Calculated properties

[DFT (r2SCAN)] BeIn2S4 [I-42m], at 600 K: wavenumber below which vibrational modes carry 50% of the heat current = 34 1/cm, wavenumber below which vibrational modes carry 90% of the heat current = 74 1/cm
[DFT (r2SCAN)] ordered CuAlTe0.5Se1.5 [No. 5], evaluated at temperature T = 600 K: wavenumber below which vibrational modes carry 50% of the heat current = 29 1/cm, wavenumber below which vibrational modes carry 90% of the heat current = 66 1/cm
[r2SCAN+U] Ba3CoSb2O9 [No. 164], evaluated at temperature T = 300 K: wavenumber below which vibrational modes carry 50% of the heat current = 59 1/cm, wavenumber below which vibrational modes carry 90% of the heat current = 197 1/cm
[r2SCAN+U] BiCoTeO6 [No. 163], evaluated at temperature T = 600 K: wavenumber below which vibrational modes carry 50% of the heat current = 72 1/cm, wavenumber below which vibrational modes carry 90% of the heat current = 316 1/cm
[DFT (r2SCAN)] HfSnO4 [No. 119], evaluated at temperature T = 600 K: wavenumber below which vibrational modes carry 50% of the heat current = 78 1/cm, wavenumber below which vibrational modes carry 90% of the heat current = 245 1/cm
[r2SCAN+rVV10] ordered MgTe0.75S0.25 [No. 31], evaluated at temperature T = 300 K: wavenumber below which vibrational modes carry 50% of the heat current = 33 1/cm, wavenumber below which vibrational modes carry 90% of the heat current = 65 1/cm
[r2SCAN+rVV10] AgGaGeSe4 [No. 82], evaluated at temperature T = 600 K: wavenumber below which vibrational modes carry 50% of the heat current = 25 1/cm, wavenumber below which vibrational modes carry 90% of the heat current = 68 1/cm
[r2SCAN+rVV10] La2OTe2 [No. 72], evaluated at temperature T = 600 K: wavenumber below which vibrational modes carry 50% of the heat current = 42 1/cm, wavenumber below which vibrational modes carry 90% of the heat current = 117 1/cm
[r2SCAN+U] Cu2NiSnO4 [No. 10], evaluated at temperature T = 300 K: wavenumber below which vibrational modes carry 50% of the heat current = 47 1/cm, wavenumber below which vibrational modes carry 90% of the heat current = 163 1/cm
[DFT (r2SCAN)] C54 TiGe2 [Fddd], at 300 K: wavenumber below which vibrational modes carry 50% of the heat current = 76 1/cm, wavenumber below which vibrational modes carry 90% of the heat current = 176 1/cm
[r2SCAN+rVV10] 3R-MoTe2 [No. 160], evaluated at temperature T = 300 K: wavenumber below which vibrational modes carry 50% of the heat current = 52 1/cm, wavenumber below which vibrational modes carry 90% of the heat current = 92 1/cm
[r2SCAN+rVV10] monoclinic SiAs, evaluated at temperature T = 600 K: wavenumber below which vibrational modes carry 50% of the heat current = 60 1/cm, wavenumber below which vibrational modes carry 90% of the heat current = 132 1/cm
[r2SCAN+rVV10] BaSrAuAs [No. 216], evaluated at temperature T = 300 K: wavenumber below which vibrational modes carry 50% of the heat current = 59 1/cm, wavenumber below which vibrational modes carry 90% of the heat current = 111 1/cm
[r2SCAN+U] ε-FeO(OH), evaluated at temperature T = 600 K: wavenumber below which vibrational modes carry 50% of the heat current = 109 1/cm, wavenumber below which vibrational modes carry 90% of the heat current = 272 1/cm
[r2SCAN+U] MgNi2O4 [No. 88], evaluated at temperature T = 600 K: wavenumber below which vibrational modes carry 50% of the heat current = 88 1/cm, wavenumber below which vibrational modes carry 90% of the heat current = 222 1/cm
[DFT (r2SCAN)] Ni3Sn [No. 194], evaluated at temperature T = 300 K: wavenumber below which vibrational modes carry 50% of the heat current = 87 1/cm, wavenumber below which vibrational modes carry 90% of the heat current = 196 1/cm